Calculated properties

Calculations on potassium copper manganese sulfide (KCuMnS2) [I-4m2] with a test of r2SCAN's magnetic order (no splitting calculated) yield a mean altermagnetic spin-splitting energy calculated with the HSE06 hybrid functional of 0.000 eV.
Calculations on VAsO4 [I41md] with r2SCAN+U yield an atomic volume of 10 Å^3/atom.
With r2SCAN+rVV10, we obtain for indium tin selenide (In2SnSe) [R3m] an atomic volume of 33 Å^3/atom.
Calculations on scandium titanium oxide (Sc2TiO5) [C2/m] with DFT (r2SCAN) yield a net magnetic moment μ of 0.0 Bohr magnetons per atom.
Calculations on cobalt fluoride (CoF3) [C2/m] with r2SCAN+U yield a calculated energy gap of 2.5 eV.
With DFT (r2SCAN), we obtain for YPdF7 [P21] an atomic volume of 14 Å^3/atom.
Measurements on Cu2ZnSiS4 (wurtz-stannite, Pmn21) find a smallest direct gap of 3.32 eV (300 K). Measurements on Cu2ZnSiS4 (α, orthorhombic) find a density of 3.94 g/cm³ (experimental density). Calculations on stannite-type Cu2ZnSiS4 with hybrid DFT (HSE06) yield a calculated minimum direct band gap of 2.53 eV, a mass density of 3.96 g/cc and an energy relative to the most stable decomposition products of 8 meV per atom.
With DFT (r2SCAN), we obtain for the (10-10) surface of Mn6TeO12 [R-3] a surface energy of 0.9 J m-2.
Calculations on LaYTa2O8 [C2] with DFT (r2SCAN) yield an atomic volume of 13 Å^3/atom.
Calculations on Ga(CO3)F [Pna21] with r2SCAN+rVV10 yield an atomic volume of 12 Å^3/atom.
With DFT (r2SCAN), we obtain for copper indium oxide (CuInO) [P3] a ΔEf of -1.0 eV/atom.
With DFT (r2SCAN), we obtain for wurtzite-derived Mg2SbN3 [Cmc21] a bulk modulus of 125 GPa.
With r2SCAN+rVV10, we obtain for SbBSeS3 [P-1] a mass density of 3.64 g/cc, an energy relative to the most stable decomposition products of 56 meV per atom and an E_coh of 3.80 eV/atom.
Calculations on the (001) face of cesium silver protactinium telluride (Cs2Ag2PaTe4) [C222] with r2SCAN+rVV10 yield a surface energy of 0.4 J m-2.
With the RPA on formation and cohesion (on r2SCAN's orbitals), we obtain for the Ti-Ru-Cu compound Ti2RuCu2 [I4/mmm] an E_coh (RPA) of 4.78 eV/atom.
Calculations on PbCd5O2(OH)6F4 [P1] with r2SCAN+rVV10 yield a shear modulus μ of 31 GPa and a Young's modulus E of 84 GPa.